First-principles data

* TlInGe2Cl8 in P-1: r2SCAN+rVV10 EFG V<sub>zz</sub> (Ge) -13.1 ×10²¹ V/m², (V<sub>xx</sub> − V<sub>yy</sub>)/V<sub>zz</sub> at the Ge site 0.51, Ge quadrupolar coupling magnitude 62.0 MHz, highest NQR transition frequency for Ge 10.1 MHz